First-principles data

r2SCAN predicts that YCuSTe [P2<sub>1</sub>/c] has a formation energy of -1.37 eV per atom.

PBEsol predicts that CsBaH<sub>3</sub> [Pm-3m] has a hole mass (harmonic mean over directions) of 0.668 m_e, a shear modulus (Hill average) of 9.88 GPa, a Young's modulus (Hill average) of 24.85 GPa, an elastic constant C11 of 40.70 GPa and an elastic constant C12 of 5.27 GPa.